Simulation summary

DFT (r2SCAN) gives NiSi<sub>64</sub> in R-3m a V<sub>zz</sub>(Ni) of 3.20 ×10²¹ V/m², an asymmetry parameter of the electric field gradient at Ni of 0.00, an abs(C<sub>Q</sub>) for Ni of 12.5 MHz and a Ni NQR frequency ν<sub>NQR</sub> (highest line) of 6.27 MHz. DFT (r2SCAN) predicts that Hf<sub>2</sub>Nb<sub>3</sub>P<sub>2</sub> in C2/m has a C46 of 14.2 GPa. DFT (r2SCAN) predicts that Nb<sub>4</sub>SnC<sub>2</sub>N in P-6m2 has an ε<sub>1</sub> at 633 nm of 2.3 and an imaginary permittivity ε″ at 633 nm of 21. DFT (r2SCAN) predicts that ordered Pt<sub>2</sub>Sn<sub>0.5</sub>Si<sub>0.5</sub> in R-3m has an interband ε<sub>2</sub> at 0.5 eV of 30, an interband ε<sub>2</sub> at 0.75 eV of 26, an interband ε<sub>2</sub> at 1 eV of 31, an interband ε<sub>2</sub> at 1.25 eV of 32, an interband ε<sub>2</sub> at 1.5 eV of 32 and an interband ε<sub>2</sub> at 2 eV of 20. DFT (r2SCAN) gives CuZn<sub>15</sub> in P-6m2 a C11 of 147 GPa, a C12 of 63.0 GPa, a C13 of 97.8 GPa, a C33 of 88.7 GPa and a C44 of 58.4 GPa. DFT (r2SCAN) gives CaYAu<sub>2</sub> in P4/mmm (remark: metallic, and in good metals electrons carry most of the heat) a Pugh's ratio B/G of 2.59, a longitudinal elastic wave velocity (v<sub>l</sub>) of 3.31 km s⁻¹, a transverse acoustic velocity of 1.67 km s⁻¹, a Debye velocity of 1.87 km s⁻¹, a θ<sub>Debye</sub> of 195 K and a κ<sub>min</sub> of 0.45 W/mK. DFT (r2SCAN) gives MnNi4Pd in F-43m a CIELAB lightness L* of 81, an a* value of 3, a colour coordinate b* of 0.00 and a CIELAB chroma C* of 3. DFT (r2SCAN) gives Cu<sub>6</sub>OF<sub>11</sub> in Amm2 a magnetic moment per atom of 0.3 μB per atom. r2SCAN+rVV10 predicts that RuMo2Te4 in P-1 has a hole mass m<sub>h</sub> at 27° off the b-axis of 0.24 m_e, an effective mass of holes in a direction inclined at 23° to [01−1] of 0.40 m_e and a m<sub>h</sub> at 17° to the (100) plane normal of 2.2 m_e. r2SCAN+rVV10 predicts that CsAuCl<sub>4</sub> in C2/c has a ΔH<sub>f</sub> of -1.2 eV/atom. DFT (r2SCAN) predicts that Zn3Pd2Ce in #191 has an average QTAIM atomic volume of Ce of 21.4 Å3, an average QTAIM atomic volume of Pd of 19.3 Å3 and an average QTAIM atomic volume of Zn of 15.4 Å3. r2SCAN+rVV10 predicts that Y<sub>5</sub>Sb<sub>2</sub>Te<sub>2</sub> in Cmce has a J<sub>s</sub> of 0.039 T and a degree of spin polarisation at the Fermi energy of -37 %. r2SCAN shifted to the HSE06 gap predicts that half-Heusler YAuSn has an absorption coefficient at 589 nm from direct transitions of 52 per μm and an ideal solar cell efficiency for a 0.5 μm thick absorber with direct absorption only of 0.3 %. DFT (r2SCAN) gives InSn<sub>4</sub> in Cmmm an In–In nearest-neighbor distance of 3.03 angstrom and a Sn–Sn nearest-neighbor distance of 3.03 angstrom. DFT (r2SCAN) gives BaAgRu<sub>2</sub>O<sub>8</sub> in C2/m a Curie point of 84 K, a mean-field ordering temperature of 108 K, an asymptotic Curie temperature of 108 K and an energy span of the magnon dispersion of 56 meV. DFT (r2SCAN) gives Ca<sub>2</sub>Pb in Pnma a m<sub>h</sub>* along a of 0.099 m_e, a m*<sub>h</sub>,∥c of 0.96 m_e and an effective mass of holes in the b direction of 1.4 m_e.